First-principles data

At the RPBE//rev-vdW-DF2 level, *CH₃CH₂CH₂N(CH₃)CH₃ → *CH₃CHCH₂N(CH₃)CH₃ + *H on the Ni/Si-terminated NiSi(111) facet shows an activation energy (E_a) relative to the adsorbed reactant state of 1.49 eV and an apparent activation barrier, referenced to the gas-phase reactant of 1.28 eV.
According to r2SCAN+rVV10//rev-vdW-DF2, the reaction Ru(Me-amd)(CO)2* → Ru(Me-amd)(CO)* + CO* on Ru(10-11) (Me-amd: N,N'-dimethylacetamidinate) (remark: the same calculation in rev-vdW-DF2 missed its lab check) has an activation energy (E_a) relative to the adsorbed reactant state of 0.38 eV.
At the RPBE//rev-vdW-DF2 level, *CH₂CCH₂ → *CH₂CCH + *H on the Al/Ir-terminated IrAl(110) facet shows an activation energy (E_a) relative to the adsorbed reactant state of 0.54 eV and an apparent activation barrier, referenced to the gas-phase reactant of -0.27 eV.
At the rev-vdW-DF2 level, splitting of chemisorbed CCN into adsorbed C2 and a nitrogen adatom on Si-terminated C54-type TiSi₂(111) (remark: this method missed its lab check; the surface itself rearranges; a much lower path may exist) shows an activation energy (E_a) relative to the adsorbed reactant state of 1.30 eV.
At the RPBE//rev-vdW-DF2 level, the reaction cyclo[CH(SiCl2)CHCHCHCH]* → cyclo[CH(SiCl)CHCHCHCH]* + Cl* on Co/Si-terminated CoSi2(110) shows an activation energy (E_a) relative to the adsorbed reactant state of 0.26 eV.
At the optB88-vdW//rev-vdW-DF2 level, *Ti(NH₃)F → *Ti(NH₃) + *F on the N/Ti-terminated TiN(100) facet (remark: the same calculation in rev-vdW-DF2 missed its lab check; the top lies below the separated reactants or products) shows an activation energy (E_a) relative to the adsorbed reactant state of 0.78 eV.
According to r2SCAN+rVV10//rev-vdW-DF2, H₂O* → OH* + H* on Mo(110) precovered with 10.7 O/nm² (1.12 nm² cell) (remark: the same calculation in rev-vdW-DF2 missed its lab check on clean surfaces' barriers; the layer rearranges into a lower form than its reference; the layer has a lower arrangement that the search missed; counts from the reactant's rearranged layer) has an activation energy (E_a) relative to the adsorbed reactant state of 0.81 eV and a reverse activation energy relative to the separately adsorbed products of 1.88 eV.
According to optB88-vdW//rev-vdW-DF2, Al(CH₃CH(CH₂)CH₃)2Cl* decomposition to Al(CH₃CH(CH₂)CH₃)Cl* and CH₃CH(CH₂)CH₃* on the Al-terminated (110) surface of Al₃Ta (remark: the same calculation in rev-vdW-DF2 missed its lab check; a pose with a barely broken bond is lower; the top lies below the separated reactants or products) has an activation energy (E_a) relative to the adsorbed reactant state of 0.12 eV.
At the rev-vdW-DF2 level, *CH₃CH₂CH₃ → *CH₃CH₂CH₂ + *H on the Al/Co-terminated CoAl(110) facet (remark: this method missed its lab check) shows an activation energy (E_a) relative to the adsorbed reactant state of 0.61 eV and an apparent activation barrier, referenced to the gas-phase reactant of 0.26 eV.
According to optB88-vdW//rev-vdW-DF2, dissociation of adsorbed Rh(cyclo[CH₂CH₂CHCHCH₂CHCHCH]) into Rh* and cyclo[CH₂CH₂CHCHCH₂CHCHCH]* on Rh(111) (remark: the same calculation in rev-vdW-DF2 missed its lab check; a much lower path may exist; DFT didn't follow the whole path) has an activation energy (E_a) relative to the adsorbed reactant state of 1.21 eV.
According to optB88-vdW//rev-vdW-DF2, the surface step CH₂C(CH)CH(ads) → CH₂CCH(ads) + CH(ads) on CsCl-structured RuSi(110) with mixed Ru/Si termination (remark: the same calculation in rev-vdW-DF2 missed its lab check) has an activation energy (E_a) relative to the adsorbed reactant state of 1.05 eV.
According to rev-vdW-DF2, CCHCHCHC* dissociation into CHCHCHC* and C* on the Al-terminated γ-TiAl(110) surface (remark: this method missed its lab check) has an activation energy (E_a) relative to the adsorbed reactant state of 1.65 eV.